First-principles data

TlBa2(OH)7 in C2/c, #15 | r²SCAN | bulk modulus B: 44 GPa
Ca3GaSi3 in Imm2, #44 | r²SCAN | 4s orbital population per Ga atom (occupied states): 1.2 | DOS-weighted average of E − E_F over occupied Ga 4s states: -7.57 eV | 4p orbital population per Ga atom (occupied states): 2.7 | DOS-weighted average of E − E_F over occupied Ga 4p states: -3.54 eV | 3p orbital population per Si atom (occupied states): 3.5 | DOS-weighted average of E − E_F over occupied Si 3p states: -3.04 eV